DFT results

| formula | symmetry | system | method | remark | result |
|---|---|---|---|---|---|
| CH3CH on W(110) | - | - | RPBE//rev-vdW-DF2 | the same calculation in rev-vdW-DF2 missed its lab check | formation energy relative to CH4(g) and H2(g) 1.48 eV |
| Al(CH3)F on Rh(111) | - | - | optB88-vdW//rev-vdW-DF2 | the same calculation in rev-vdW-DF2 missed its lab check; some starts fell apart, so it may be short-lived | formation energy taking Al(s), CH4(g), HF(g) and H2(g) as the reference states -2.75 eV |
| EtCp adsorbed on Ru(10-11) | - | - | rev-vdW-DF2 | this method missed its lab check | formation energy relative to CH4(g) and H2(g) 4.25 eV |
| acac adsorbed on Ir(111) | - | acac: acetylacetonate | rev-vdW-DF2 | this method missed its lab check | ΔE_form with CH4, H2O and H2 gases as the energy reference 4.19 eV |
| BHI on Mo(110) | - | - | rev-vdW-DF2 | this method missed its lab check; some starts fell apart, so it may be short-lived | ΔE_form with BH3, HI and H2 gases as the energy reference -3.27 eV |
| adsorbed Al(N(CH3)2)2 on the aluminum-terminated (110) surface of Al3Ti | - | - | r²SCAN+rVV10//rev-vdW-DF2 | the same calculation in rev-vdW-DF2 missed its lab check | formation energy taking Al(s), CH4(g), NH3(g) and H2(g) as the reference states 1.49 eV |
| O_i in low-density a-InGaZnO4 (ρ = 5.53 g/cm³) | - | at a site where it rests at charge 0 as a peroxide ion, with O bonded to Zn at 2.00 Å, In at 2.12 Å, Zn at 2.35 Å, In at 2.64 Å, and O bonded to In at 2.09 Å, Fermi level at the conduction band minimum, against ½O2 | DD-PBE0 | a learned potential made the glass; not checked against measurements, and a related check on crystals missed; one site in one model | charged-state formation energy (q = 0) 1.10 eV; charged-state formation energy (q = -2) -2.92 eV |
| molecule of O2 occupying an interstice in an amorphous oxide of In and Ga in the atomic ratio 3:1 | - | cavity-adjacent position occupied in the 0 charge state by spin-triplet O2, both O atoms uncoordinated by metal, ε_F at the CBM, chemical potential taken from O2 gas | HSE06 | a learned potential made the glass; not checked against measurements, and a related check on crystals missed; without dispersion; one site in one model | charged-state formation energy (q = 0) 1.25 eV; charged-state formation energy (q = -1) 0.63 eV; charged-state formation energy (q = -2) 0.54 eV |
| O2_i molecule in a-In-Ga-Zn-O at an In:Ga:Zn atomic ratio of 1:3:6 | - | cavity-adjacent position occupied in the 0 charge state by spin-triplet O2, both O atoms uncoordinated by metal, ε_F at the CBM, chemical potential taken from O2 gas | HISS | a learned potential made the glass; not checked against measurements, and a related check on crystals missed; without dispersion; one site in one model | charged-state formation energy (q = 0) 0.08 eV; charged-state formation energy (q = -1) -1.02 eV; charged-state formation energy (q = -2) -2.00 eV |
| CHCCH adsorbed on the Ni/Si-terminated NiSi(111) surface | - | - | RPBE//rev-vdW-DF2 | the same calculation in rev-vdW-DF2 missed its lab check | formation energy relative to CH4(g) and H2(g) 4.26 eV |
| surface-bound (CH3)3CNH on silicon-terminated tetragonal MoSi2(112) | - | - | optB88-vdW//rev-vdW-DF2 | the same calculation in rev-vdW-DF2 missed its lab check | ΔE_form with CH4, NH3 and H2 gases as the energy reference 1.28 eV |
| trigonal Nb2N | #162 | V_Nb^{0}, Δμ_i ≤ 0 and vacancy E_f ≥ 0 as the only bounds on the rich limits, no limits from other compounds | RPBE on r²SCAN geometries | not checked against measurements | energy of formation at Nb-rich chemical potentials 2.66 eV; energy of formation at N-rich chemical potentials 1.44 eV |